Calculated properties

Ga3AlP3As (Cm, no. 8) (+3% biaxial strain in the (010) plane, other dimensions held) was studied in PBEsol, where its average nearest-neighbor distance equals 2.410 Å, its shortest bond length from Al to its first coordination sphere equals 2.408 Å and its longest Al–X distance (X = first-shell neighbor) equals 2.509 Å. Within PBE, Ru5Ga3 (Cmmm, no. 65) (on the lattice of Ni5Ga3) is found to have an average nearest-neighbor distance of 2.497 Å and a mean distance between the ruthenium site and the 12 closest atoms of 2.577 Å.